First-principles data

HfMo2PtS8 in C2/m was studied in PBEsol, where its average Mo-site bond length (6 nearest neighbors) equals 2.411 angstrom.